Calculated properties

According to EAM (force field), ZrCo5 (P6/mmm) has a ΘD (elastic) of 412.7 K.

At the HSE level, C4Nb3 (#71) shows a ΘD (elastic) of 640.4 K.

According to GGA-PBEsol, GaLiSTe (#9) has a ΘD (elastic) of 231.2 K.

According to GGA-PBEsol, MgMnIrPt (F-43m) (remark: not the ground state) has a ΘD (elastic) of 326.7 K.